Within rev-vdW-DF2, Bi₃SbAs₄Se₄ [#8] (remark: doubtful: the cell and its end members may not have kept one structure) is found to have an alloy formation enthalpy from the C2/m parent compounds BiAsSe and SbAsSe of 1.190 meV/atom.